Calculated properties

With a mean-field microkinetic model on RPBE//rev-vdW-DF2 (worse than guessing on published processes), we obtain for thermal ALD of CoSi2 on Si-terminated CoSi2(111) from CoH(PF3)4, then SiH4 (doses: 10 Pa for 2 s then 100 Pa for 10 s, with 5 s purges) (remark: this model missed its lab check; growth from the precursor alone may be false; no growth of CoSi2; that may be false, as this functional puts deposition too far uphill) a net Co gain per ALD cycle at a substrate temperature of 100 °C of 0.00 atoms/nm², a net Si gain per ALD cycle at a substrate temperature of 100 °C of 0.00 atoms/nm², a net Co gain per ALD cycle at a substrate temperature of 200 °C of 0.00 atoms/nm², a net Si gain per ALD cycle at a substrate temperature of 200 °C of 0.00 atoms/nm², a net Co gain per ALD cycle at a substrate temperature of 300 °C of 0.00 atoms/nm² and a net Si gain per ALD cycle at a substrate temperature of 300 °C of 0.00 atoms/nm².